## a-Si–C–O–H (43 at.% Si, 40 at.% C, 9 at.% O and 8 at.% H, ρ = 2.493 g/cm³)
DFT-r2SCAN results
remark: a learned potential made the glass
static dielectric constant: 9.95

## amorphous B42C34N24 at 2.970 g/cm³
r2SCAN with HSE06's shift results
remark: a learned potential made the glass; this method failed a lab check: refractive index
refractive index at 633 nm: 2.830

## a-AlSiYBOx (Al:Si:Y:B = 45:25:25:5)
DFT-r2SCAN results
remark: a learned potential made the glass
static dielectric constant: 8.68

## a-SiYAlBOx (Si:Y:Al:B = 45:29:17:9)
r2SCAN+rVV10 results
remark: a learned potential made the glass
density: 3.371 g/cm³
Young's modulus: 87.7 GPa
mean coordination of the cations: 4.75
mean bond length: 1.923 Å
formation energy: -3.24 eV/atom

## a-AlSiBOx (Al:Si:B = 70:25:5)
r2SCAN+rVV10 results
remark: a learned potential made the glass
density: 2.940 g/cm³
Young's modulus: 136 GPa
mean coordination of the cations: 4.35
mean bond length: 1.755 Å
formation energy: -3.09 eV/atom

## amorphous titanium tellurium oxide (Ti0.9Te0.1O2)
DFT-r2SCAN results
remark: a learned potential made the glass
static dielectric constant: 31.3

## amorphous Si68B26Mg6 oxide
DFT-r2SCAN results
remark: a learned potential made the glass
static dielectric constant: 4.23

## a-ZnGeWOx (Zn:Ge:W = 59:21:20)
r2SCAN+rVV10 results
remark: a learned potential made the glass
density: 5.731 g/cm³
Young's modulus: 70.8 GPa
mean coordination of the cations: 4.51
mean bond length: 1.914 Å
formation energy: -1.84 eV/atom

## amorphous Ti61Pb39 oxide
r2SCAN with HSE06's shift results
remark: a learned potential made the glass
calculated Tauc gap: 3.67 eV
refractive index at 633 nm: 2.356

## a-Si-O-N (N/(N+O) = 0.5)
r2SCAN+rVV10 results
remark: a learned potential made the glass
density: 2.691 g/cm³
Young's modulus: 160 GPa
mean coordination of the cations: 3.98
mean bond length: 1.690 Å
formation energy: -1.89 eV/atom

## amorphous zinc indium oxide (Zn0.62In0.38O1.19)
r2SCAN with HSE06's shift results
remark: a learned potential made the glass
refractive index at 633 nm: 2.156

## a-BiZrTaOx (Bi:Zr:Ta = 50:40:10)
r2SCAN with HSE06's shift results
remark: a learned potential made the glass
calculated Tauc gap: 3.66 eV
refractive index at 633 nm: 2.268

## a-Si0.914N0.086:H (30 at.% H, ρ = 2.162 g/cm³)
r2SCAN+rVV10 results
remark: a learned potential made the glass
Young's modulus: 83.6 GPa
mean coordination: 3.92
mean bond length: 2.251 Å
formation energy: 0.0944 eV/atom
pressure: 3.6 GPa

## amorphous As24Ge11.5Ga10S34.9Se19.6
DFT-HSE06 results
remark: a learned potential made the glass
calculated gap without tail states: 2.44 eV

## a-SiC (atomic ratio Si:C = 5:95, ρ = 2.985 g/cm³)
r2SCAN+rVV10 results
remark: a learned potential made the glass
Young's modulus: 560 GPa
mean coordination: 3.70
mean bond length: 1.570 Å
formation energy: 0.640 eV/atom
pressure: 2.1 GPa

## a-Ga–As–S (15 at.% Ga, 40 at.% As and 45 at.% S)
r2SCAN+D3 results
remark: a learned potential made the glass
calculated gap without tail states: 1.78 eV

## a-Ge–Te–Se (28 at.% Ge, 48 at.% Te and 24 at.% Se)
r2SCAN with HSE06's shift results
remark: a learned potential made the glass; this method failed a lab check: Tauc gap, between like materials
calculated Tauc gap: 0.887 eV

## amorphous Si50Mg23Sr21B6 oxynitride with 10% N
DFT-r2SCAN results
remark: a learned potential made the glass
static dielectric constant: 8.29

## amorphous As5Te50Se45
r2SCAN+rVV10 results
remark: a learned potential made the glass
density: 5.168 g/cm³
Young's modulus: 17.1 GPa
mean coordination: 2.20
mean bond length: 2.612 Å
formation energy: 0.0927 eV/atom

## a-Ge–Sb–Te–Se (38 at.% Ge, 32 at.% Sb, 18 at.% Te and 12 at.% Se)
r2SCAN with HSE06's shift results
remark: a learned potential made the glass
refractive index at 1550 nm: 5.131

## a-TiWOx (Ti:W = 81:19)
r2SCAN with HSE06's shift results
remark: a learned potential made the glass
calculated Tauc gap: 4.03 eV
refractive index at 633 nm: 2.295

## amorphous Si90Al10 oxynitride with 85% N
r2SCAN+rVV10 results
remark: a learned potential made the glass
density: 2.987 g/cm³
Young's modulus: 230 GPa
mean coordination of the cations: 4.03
mean bond length: 1.743 Å
formation energy: -1.34 eV/atom

## a-ZrLaOx (Zr:La = 60:40)
r2SCAN with HSE06's shift results
remark: a learned potential made the glass
calculated Tauc gap: 5.21 eV
refractive index at 633 nm: 2.115

## a-(Zr0.61Hf0.39)O2
r2SCAN+rVV10 results
remark: a learned potential made the glass
density: 7.032 g/cm³
Young's modulus: 142 GPa
mean coordination of the cations: 6.54
mean bond length: 2.123 Å
formation energy: -3.68 eV/atom

## amorphous La46Ta45Hf9 oxide
r2SCAN+rVV10 results
remark: a learned potential made the glass
density: 7.381 g/cm³
Young's modulus: 93.9 GPa
mean coordination of the cations: 6.56
mean bond length: 2.259 Å
formation energy: -3.47 eV/atom

## a-SiCaBOx (Si:Ca:B = 38:37:25)
DFT-r2SCAN results
remark: a learned potential made the glass
static dielectric constant: 7.09

## a-Ge–Sb–Se (14 at.% Ge, 20 at.% Sb and 66 at.% Se)
r2SCAN with HSE06's shift results
remark: a learned potential made the glass; this method failed a lab check: Tauc gap, between like materials
calculated Tauc gap: 1.60 eV

## a-GePSeS (atomic ratio Ge:P:Se:S = 30:10:20:40)
DFT-r2SCAN results
remark: a learned potential made the glass
static dielectric constant: 8.45

## a-TiSiNbOx (Ti:Si:Nb = 58:33:9)
DFT-r2SCAN results
remark: a learned potential made the glass
static dielectric constant: 14.6

## amorphous hafnium titanium oxide (Ti/(Hf+Ti) = 0.48)
r2SCAN with HSE06's shift results
remark: a learned potential made the glass
calculated Tauc gap: 4.16 eV
refractive index at 633 nm: 2.271

## a-Si-Al-O-N (cation ratio Si:Al = 68:32, N/(N+O) = 0.15)
DFT-r2SCAN results
remark: a learned potential made the glass
static dielectric constant: 5.81

## a-Ge–Sb–Te–Se (20 at.% Ge, 5 at.% Sb, 25 at.% Te and 50 at.% Se)
r2SCAN with HSE06's shift results
remark: a learned potential made the glass
refractive index at 1550 nm: 2.980